Computed values

Crystal; Symmetry; Case; Theory; Result
La2P3Rh4Sn; P-4m2; -; DFT-r2SCAN; "La 5d electron count per atom (filled states) 2.2; occupied La 5d band center relative to the Fermi level -2.90 eV; La 4f electron count per atom (filled states) 0.2; occupied La 4f band center relative to the Fermi level -2.15 eV; Rh 4d electron count per atom (filled states) 8.3; occupied Rh 4d band center relative to the Fermi level -3.00 eV"
Ir3NiSb4Sr2; P-4m2; Mössbauer hyperfine parameters of 193Ir; DFT-r2SCAN; mean IS (vs. metallic Ir) -0.19 mm/s
BaNiGe; P213; -; DFT-r2SCAN; "Ba 5d PDOS at EF (states/eV/Ba atom) 0.19; Ni 3d PDOS at EF (states/eV/Ni atom) 0.22; Ge 4s PDOS at EF (states/eV/Ge atom) 0.010; Ge 4p PDOS at EF (states/eV/Ge atom) 0.24"
Al2La3; Immm; -; DFT-r2SCAN; "optical dielectric constant (real part, 633 nm) -2.0; imaginary permittivity ε″ at 633 nm 25"
Ba2PtNpO6; C2/m; -; DFT-r2SCAN; "mh* along c 0.99 m_0; hole effective mass along b 1.3 m_0; hole effective mass perpendicular to the bc plane 42 m_0"
Mg3NbCo8; P3m1; -; DFT-r2SCAN; site-projected magnetic moment of Nb -0.43 μB
Au6CuMg3; P21/m; -; DFT-r2SCAN; average volume per atom 16.8 Å³ per atom
At2CaH2; C2/m; -; r²SCAN+rVV10; "valence-band density-of-states effective mass 3.5 m_0; effective density of states in the valence band at 300 K 1.7e+20 per cm³; energy spacing of the two uppermost valence bands 0.00 eV"